Computed values

With r2SCAN, we obtain for the oxygen vacancy next to an aluminum-on-zirconium substitution in monoclinic zirconia (P21/c, monoclinic) (most favourable atomic arrangement for each defect charge) (remark: not checked against measurements) a relaxation volume (charge -1, Fermi level at the valence band top) of -3.4 Å³, a relaxation volume (charge -1, Fermi level at the conduction band bottom) of -3.6 Å³, a slope of the formation energy with tensile biaxial strain in the (001) plane (charge -1, Fermi level at the valence band top) of 112 meV/% and a slope of the formation energy with tensile strain under uniaxial stress along [100] (charge -1, Fermi level at the valence band top) of -26 meV/%. With HSE06, we obtain for interstitial carbon in diamond cubic silicon (Fd-3m, cubic) (most favourable atomic arrangement for each defect charge) a relaxation volume (charge 0) of 7.8 Å³, a slope of the formation energy with tensile biaxial strain in the (001) plane (charge 0, minimum over orientations) of -150 meV/%, a slope of the formation energy with tensile biaxial strain in the (001) plane (charge 0, maximum over orientations) of 119 meV/%, a slope of the formation energy with tensile strain under uniaxial stress along [110] (charge 0, minimum over orientations) of -70 meV/% and a slope of the formation energy with tensile strain under uniaxial stress along [110] (charge 0, maximum over orientations) of 105 meV/%. Calculations on interstitial ruthenium in hexagonal gallium nitride (most favourable atomic arrangement for each defect charge) with r2SCAN (remark: the spin is unsure; not checked against measurements) yield a relaxation volume (charge 0) of 21.5 Å³, a slope of the formation energy with tensile biaxial strain in the (001) plane (charge 0) of -326 meV/%, a slope of the formation energy with tensile strain under uniaxial stress along [100] (charge 0, minimum over orientations) of -114 meV/% and a slope of the formation energy with tensile strain under uniaxial stress along [100] (charge 0, maximum over orientations) of -103 meV/%. With r2SCAN, we obtain for an oxygen-on-carbon substitution in 4H-silicon carbide (most favourable atomic arrangement for each defect charge) (remark: not checked against measurements) a relaxation volume (charge +2, Fermi level at the valence band top) of -1.2 Å³, a relaxation volume (charge +2, Fermi level at the conduction band bottom) of -0.5 Å³, a slope of the formation energy with tensile biaxial strain in the (001) plane (charge +2, Fermi level at the valence band top) of -43 meV/% and a slope of the formation energy with tensile strain under uniaxial stress along [100] (charge +2, Fermi level at the valence band top) of -17 meV/%. Calculations on interstitial hydrogen next to a germanium-on-aluminum substitution in alpha-alumina (most favourable atomic arrangement for each defect charge) with HSE06 (remark: not checked against measurements) yield a relaxation volume (charge -1, Fermi level at the valence band top) of 12.3 Å³ and a relaxation volume (charge -1, Fermi level at the conduction band bottom) of 4.0 Å³. Calculations on one H atom captured by the Al monovacancy in TiAlN2 (I41/amd, tetragonal) (H-N coordination number 1, one Ti leaves its site to form the antisite Ti_Al) with r2SCAN (remark: rough, from a coarse k-mesh) yield a relaxation volume of 0.5 Å³. Calculations on interstitial Mg in monoclinic HfO2 (P21/c) (in the lowest form on its migration path) with r2SCAN (remark: a rival form or path lies close; not checked against measurements) yield a relaxation volume (charge +2, Fermi level at the valence band top) of 6.9 Å³ and a relaxation volume (charge +2, Fermi level at the conduction band bottom) of 8.6 Å³. With HSEsol, we obtain for a copper-on-tin substitution in cassiterite (tin dioxide) (most favourable atomic arrangement for each defect charge) (remark: not checked against measurements) a relaxation volume (charge +1, Fermi level at the valence band top) of -2.7 Å³ and a relaxation volume (charge +1, Fermi level at the conduction band bottom) of 5.9 Å³. Calculations on substitutional antimony in hcp titanium with PBEsol (remark: this method missed its lab check) yield a relaxation volume of 2.9 Å³, a slope of the formation energy with tensile biaxial strain in the (001) plane of 0 meV/% and a slope of the formation energy with tensile strain under uniaxial stress along [100] of 0 meV/%. Calculations on bromine diffusing interstitially in titanium disilicide (Fddd, orthorhombic) (kick-out configuration with Br in place of Si at the energy minimum, taken at the highest saddle for 3D migration, with 2 Ti and 6 Si around Br and host Si away from the lattice positions) with r2SCAN (remark: rough, from a coarse k-mesh) yield a relaxation volume of 29.5 Å³. Calculations on a carbon-on-nitrogen substitution in beta-silicon nitride (most favourable atomic arrangement for each defect charge) with r2SCAN (remark: not checked against measurements) yield a relaxation volume (charge +1, Fermi level at the valence band top) of 1.7 Å³, a relaxation volume (charge +1, Fermi level at the conduction band bottom) of 4.0 Å³, a slope of the formation energy with tensile biaxial strain in the (001) plane (charge +1, Fermi level at the valence band top) of -241 meV/% and a slope of the formation energy with tensile strain under uniaxial stress along [100] (charge +1, Fermi level at the valence band top) of -70 meV/%. With DD-r2SCAN, we obtain for the oxygen vacancy next to a phosphorus-on-silicon substitution in α-quartz silica (most favourable atomic arrangement for each defect charge) (remark: not checked against measurements) a relaxation volume (charge 0) of -8.1 Å³. Calculations on interstitial nitrogen next to interstitial nitrogen in wurtzite aluminum nitride (most favourable atomic arrangement for each defect charge) with HSE06 (remark: not checked against measurements) yield a relaxation volume (charge 0) of 17.9 Å³, a slope of the formation energy with tensile biaxial strain in the (001) plane (charge 0) of -331 meV/%, a slope of the formation energy with tensile strain under uniaxial stress along [100] (charge 0, minimum over orientations) of -167 meV/% and a slope of the formation energy with tensile strain under uniaxial stress along [100] (charge 0, maximum over orientations) of -18 meV/%. Calculations on a phosphorus–gallium divacancy in zincblende gallium phosphide (F-43m, cubic) (most favourable atomic arrangement for each defect charge) with r2SCAN (remark: not checked against measurements) yield a relaxation volume (charge -2, Fermi level at the valence band top) of -21.7 Å³, a relaxation volume (charge -2, Fermi level at the conduction band bottom) of -15.5 Å³, a slope of the formation energy with tensile biaxial strain in the (001) plane (charge -2, Fermi level at the valence band top, minimum over orientations) of 109 meV/%, a slope of the formation energy with tensile biaxial strain in the (001) plane (charge -2, Fermi level at the valence band top, maximum over orientations) of 190 meV/%, a slope of the formation energy with tensile strain under uniaxial stress along [110] (charge -2, Fermi level at the valence band top, minimum over orientations) of 49 meV/% and a slope of the formation energy with tensile strain under uniaxial stress along [110] (charge -2, Fermi level at the valence band top, maximum over orientations) of 137 meV/%. With r2SCAN, we obtain for F on O's site next to N on O's site in HfZrO4 (Pc) (an ordered alloy, in its lowest form at each charge) (remark: not checked against measurements) a relaxation volume (charge -1, Fermi level at the valence band top) of 4.9 Å³ and a relaxation volume (charge -1, Fermi level at the conduction band bottom) of 2.8 Å³. Calculations on interstitial zinc in zincblende Si0.5Ge0.5 (F-43m, cubic) (atomically ordered alloy, global-minimum geometry for each charge state q) with DD-r2SCAN (remark: not checked against measurements) yield a relaxation volume (charge +2, Fermi level at the valence band top) of 13.3 Å³, a relaxation volume (charge +2, Fermi level at the conduction band bottom) of 8.0 Å³, a slope of the formation energy with tensile biaxial strain in the (001) plane (charge +2, Fermi level at the valence band top) of -94 meV/% and a slope of the formation energy with tensile strain under uniaxial stress along [110] (charge +2, Fermi level at the valence band top) of -45 meV/%. Calculations on the gallium vacancy in zincblende gallium arsenide (F-43m, cubic) (most favourable atomic arrangement for each defect charge) with HSE06 yield a relaxation volume (charge -1, Fermi level at the valence band top) of -11.7 Å³, a relaxation volume (charge -1, Fermi level at the conduction band bottom) of -30.4 Å³, a slope of the formation energy with tensile biaxial strain in the (001) plane (charge -1, Fermi level at the valence band top, minimum over orientations) of 31 meV/%, a slope of the formation energy with tensile biaxial strain in the (001) plane (charge -1, Fermi level at the valence band top, maximum over orientations) of 75 meV/%, a slope of the formation energy with tensile strain under uniaxial stress along [110] (charge -1, Fermi level at the valence band top, minimum over orientations) of -10 meV/% and a slope of the formation energy with tensile strain under uniaxial stress along [110] (charge -1, Fermi level at the valence band top, maximum over orientations) of 40 meV/%. Calculations on interstitial zirconium in zirconium trialuminide (Pm-3m, cubic) with r2SCAN yield a relaxation volume (216-site supercell) of 34.3 Å³ and a distance from the defect atom to the nearest Al atom of 2.61 Å. Calculations on interstitial H next to interstitial H in hexagonal La2O3 (P-3m1) (in its lowest form at each charge) with DD-r2SCAN (remark: not checked against measurements) yield a relaxation volume (charge +2, Fermi level at the valence band top) of 17.2 Å³, a relaxation volume (charge +2, Fermi level at the conduction band bottom) of 18.2 Å³, a slope of the formation energy with tensile biaxial strain in the (001) plane (charge +2, Fermi level at the valence band top) of -62 meV/%, a slope of the formation energy with tensile strain under uniaxial stress along [100] (charge +2, Fermi level at the valence band top, minimum over orientations) of -21 meV/% and a slope of the formation energy with tensile strain under uniaxial stress along [100] (charge +2, Fermi level at the valence band top, maximum over orientations) of 5 meV/%. Calculations on the zinc vacancy next to a silicon-on-zinc substitution in zincite (zinc oxide) (most favourable atomic arrangement for each defect charge) with DD-r2SCAN (remark: not checked against measurements) yield a relaxation volume (charge +1, Fermi level at the valence band top) of 0.0 Å³, a relaxation volume (charge +1, Fermi level at the conduction band bottom) of 2.5 Å³, a slope of the formation energy with tensile biaxial strain in the (001) plane (charge +1, Fermi level at the valence band top) of -33 meV/%, a slope of the formation energy with tensile strain under uniaxial stress along [100] (charge +1, Fermi level at the valence band top, minimum over orientations) of -34 meV/% and a slope of the formation energy with tensile strain under uniaxial stress along [100] (charge +1, Fermi level at the valence band top, maximum over orientations) of 13 meV/%. Calculations on the gallium vacancy in IGZO (P2/m, monoclinic) (cation-ordered structure, lowest-energy configuration for each charge state) with HSE06 (remark: an unsure charge correction; not checked against measurements) yield a relaxation volume (charge -3, Fermi level at the valence band top) of 5.7 Å³ and a relaxation volume (charge -3, Fermi level at the conduction band bottom) of -5.4 Å³. With r2SCAN, we obtain for interstitial hydrogen in zirconium disilicide (Cmcm, orthorhombic) (additional low-energy H_i geometry, neighbours Si ×1 and Zr ×2, nearest pristine-lattice Si site at 1.47 Å) (remark: rough, from a coarse k-mesh) a relaxation volume of 3.5 Å³. Calculations on Zr on Mg's site in MgO (Fm-3m) (in its lowest form at each charge) with HSE06 (remark: not checked against measurements) yield a relaxation volume (charge +2, Fermi level at the valence band top) of 10.2 Å³, a relaxation volume (charge +2, Fermi level at the conduction band bottom) of 30.9 Å³, a slope of the formation energy with tensile biaxial strain in the (001) plane (charge +2, Fermi level at the valence band top) of -145 meV/% and a slope of the formation energy with tensile strain under uniaxial stress along [110] (charge +2, Fermi level at the valence band top) of -69 meV/%. Calculations on the calcium vacancy next to a copper-on-calcium substitution in α-calcium fluoride (at the global minimum of its migration energy profile) with HSE06 (remark: a rival form or path lies close; not checked against measurements) yield a relaxation volume (charge -2, Fermi level at the valence band top) of 14.1 Å³ and a relaxation volume (charge -2, Fermi level at the conduction band bottom) of -10.3 Å³. Calculations on interstitial aluminum in β-gallium oxide (at the global minimum of its migration energy profile) with HSE06 (remark: a rival form or path lies close; not checked against measurements) yield a relaxation volume (charge +3, Fermi level at the valence band top) of 12.7 Å³ and a relaxation volume (charge +3, Fermi level at the conduction band bottom) of 34.9 Å³. Calculations on substitutional Pb on the Al site at the (111) intrinsic stacking fault in aluminum (Fm-3m, cubic) with r2SCAN (VASP) yield a relaxation volume (far from the fault) of 16.5 Å³. Calculations on Ni on Al's site in Al3Ti (I4/mmm) (the 2b Al site, D022 structure) with r2SCAN (remark: it's magnetic in only some functionals) yield a relaxation volume (256-site supercell) of -3.8 Å³, a distance from the defect atom to the nearest Ti atom of 2.72 Å, a Bader charge of the Ni defect atom of -0.99 e and a local magnetic moment of the Ni defect atom along the cell's of 0.61 μB. With HSE06, we obtain for Si on In's site next to a vacancy of Ga in CuAu-I ordered InGaAs2 (P-4m2) (an ordered alloy, in its lowest form at each charge) (remark: not checked against measurements) a relaxation volume (charge -1, Fermi level at the valence band top) of -27.8 Å³, a relaxation volume (charge -1, Fermi level at the conduction band bottom) of -44.4 Å³, a slope of the formation energy with tensile biaxial strain in the (001) plane (charge -1, Fermi level at the valence band top) of 106 meV/%, a slope of the formation energy with tensile strain under uniaxial stress along [100] of the tetragonal cell (charge -1, Fermi level at the valence band top, minimum over orientations) of 44 meV/% and a slope of the formation energy with tensile strain under uniaxial stress along [100] of the tetragonal cell (charge -1, Fermi level at the valence band top, maximum over orientations) of 59 meV/%. With RPBE, we obtain for an antimony-on-ruthenium substitution in B2 ruthenium aluminide (Pm-3m, cubic) (remark: not checked against measurements) a relaxation volume of 9.8 Å³, a slope of the formation energy with tensile biaxial strain in the (001) plane of -126 meV/% and a slope of the formation energy with tensile strain under uniaxial stress along [100] of -43 meV/%. Calculations on Ru on Ta's site in Ta (Im-3m) with PBEsol (remark: this method missed its lab check) yield a relaxation volume of -5.2 Å³, a slope of the formation energy with tensile biaxial strain in the (110) plane of 64 meV/% and a slope of the formation energy with tensile strain under uniaxial stress along [100] of 18 meV/%. With RPBE, we obtain for substitutional zinc in face-centered cubic gold (remark: the same calculation in PBEsol missed its lab check) a relaxation volume of -3.0 Å³, a slope of the formation energy with tensile biaxial strain in the (111) plane of 13 meV/% and a slope of the formation energy with tensile strain under uniaxial stress along [100] of 2 meV/%. With r2SCAN (VASP), we obtain for the Al vacancy at the (111) coherent twin boundary in scandium trialuminide (Pm-3m, cubic) (mirror-type twin boundary) a relaxation volume (far from the fault) of -0.4 Å³.